Computed values

Calculations on a substitutional Zn impurity at the Al site (ZnAl) (site 1 of 2) in Al₂GaSb₃ in P3m1, No. 156 (12.5% Zn) with PBEsol yield a theoretical largest gap near EF of 0.264 eV and a theoretical HOMO-LUMO gap of 0.000 eV.
With PBEsol, we obtain for the neutral N vacancy (VN) (site 5 of 8) in GeSi₅N₈ in Pm, No. 6 (28-atom cell, from the pure elements) a ΔEf of 5.61 eV.
Calculations on a 2D form of As₄S₃Se₃ in Cm, No. 8 (1 layer) with PBE+D3(BJ) yield a cleavage energy Ecl of 0.45 J m⁻².
With HSE06@PBE, we obtain for the (001) surface of pyrite-type platinum diphosphide in Pa3̄, No. 205 (11.4 Å film) (remark: doubtful: the step to a band edge, which was taken from another method's bands, may not hold here) an ionisation energy of 5.64 eV.
Calculations on Mn2Fe5Co in C2/m with PET-OMat-S (machine-learned potential) yield a V/N of 11.3 A^3/atom.
Calculations on InAgCs₂Cl₄F₂ in I4/mmm, No. 139 with PBEsol yield a V/N of 25.1 A^3/atom.
Calculations on the (11-20) surface of GaAlSb2 in R3m (6.5 Å film) with LDA yield a surface energy of 0.70 J m⁻².
With PET-MAD-S 1.6 (machine-learned potential), we obtain for SiGe₃ in R3m, No. 160 an E_form of 0.01 eV/atom.
With PBE+D3, we obtain for SnGeBi₄Te₈ in Cm, No. 8 a theoretical band gap of 0.21 eV.
Calculations on a substitutional Mn impurity at the Cr site (MnCr) in magnesium chromite in Fd3̄m, No. 227 (25% Mn) with PBEsol (remark: not the ground state) yield a total magnetic moment per cell of 12.98 μB and a maximum atom-resolved spin moment of 3.683 μB.
Calculations on SnPtLu in P6̄2m, No. 189 with PBE yield an electronic DOS in a window of about ±0.4 eV centered on the Fermi energy of 0.359 states/eV per atom.
With PBEsol, we obtain for magnesium scandium selenide in I4₁/amd, No. 141 a cell length a of 7.848 Å and a c of 11.08 Å.
Calculations on the (11-20) surface of In3AsSb2 in P3m1 (6.8 Å film) with LDA yield an electron affinity χ of 4.57 eV.
With SevenNet-0 (machine-learned potential), we obtain for the neutral In vacancy (VIn) (next to 3 As and 1 P) in Ga₂In₂PAs₃ in R3m, No. 160 (32-atom cell, from the pure elements) a ΔEf of 1.94 eV.
With PBEsol, we obtain for a 2D form of TiHfS₄ in P2/m, No. 10 (1 layer) an ionisation energy of 6.09 eV.
Calculations on a 2D form of romarchite (stannous oxide) (1 layer) with rev-vdW-DF2 yield a cleavage energy Ecl of 0.41 J m⁻².
With PBE, we obtain for a neutral Ga vacancy in Au4Al5Ga3 in P-43m (24-atom cell, from the pure elements) (remark: doubtful) a ΔEf of 1.16 eV.
Calculations on the (112̄0) surface of AlGaP₂ in P3m1, No. 156 (11.5 Å film) with PBEsol yield an ionisation energy of 5.57 eV.
Measurements on GaAs (phase not stated) find a band gap of 1.43 eV (low-temperature grown). Calculations on neutral O at an interstitial site (Oᵢ) in gallium(III) arsenide in P3m1, No. 156 (36-atom cell) with WC yield a theoretical largest gap near EF of 0.552 eV and a theoretical HOMO-LUMO gap of 0.552 eV.
With PBEsol, we obtain for the (0001) surface of D019 InTi₃ in P6₃/mmc, No. 194 (7.1 Å film) a surface energy of 1.95 J m⁻².
Calculations on Fe3CoNi4 in Pm with PBE yield a magnetic moment per atom of 1.47 μB per atom.
Calculations on the (100) surface of Cu₅Pt in C2/m, No. 12 (20.9 Å film) with MACE-MPA-0 (machine-learned potential) yield a surface energy of 1.45 J m⁻².
Calculations on a neutral Ca vacancy in CaIrO3 in Cmcm (30-atom cell) with PBEsol yield an electronic DOS in a window of about ±0.4 eV centered on the Fermi energy of 0.549 states/eV per atom.
Calculations on a sheet of H2NiO2 in P-3m1 (1 layer) with LDA+U yield a maximum atom-resolved spin moment of 1.700 μB.
With MACE-MPA-0+D3(BJ) (machine-learned potential), we obtain for BaNCSI in P21/m an E_form of -1.08 eV/atom.
With HSE06@PBE, we obtain for the (100) surface of SiGe5 in I-4m2 (6.0 Å film, hydrogen-capped) a theoretical band gap of 2.12 eV.
Calculations on In substituting for Sn in TiSnSe4 in P21/m (16.7% In) with LDA yield an electronic DOS in a window of about ±0.4 eV centered on the Fermi energy of 0.329 states/eV per atom.
With PBEsol, we obtain for the (001) surface of RhGe in Pnma (12.9 Å film) a surface energy of 1.82 J m⁻².
With PBEsol, we obtain for Al substituting for Sn in a sheet of SnSb2Te4 (under +1% of biaxial strain in its plane, 1 in 4) a ΔE_sub of 0.42 eV.
In experiments on Al2O3 (amorphous), the electron affinity is 3 eV. With PBE, we obtain for the (112̄0) surface of aluminium oxide in R3̄, No. 148 (9.7 Å film) an electron affinity χ of 3.67 eV.
Calculations on spinel magnesium indium oxide with SevenNet-0 (machine-learned potential) yield a Hill-averaged shear modulus GH of 49.52 GPa, a Hill Young's modulus EH of 131.5 GPa, an elastic constant C11 of 177.5 GPa, an elastic constant C12 of 102.2 GPa, an elastic constant C44 of 59.51 GPa and a ν (Hill average) of 0.328.
With PW91, we obtain for the (110) surface of SnSiO4 in C2221 (15.3 Å film) an electron affinity χ of 5.73 eV.